{"formula": "GaInAu6Sc8", "sg": "C2/m, No. 12", "xc": "DFT (r2SCAN)", "average Ga-site bond length (14 nearest neighbors) [angstrom]": 3.114}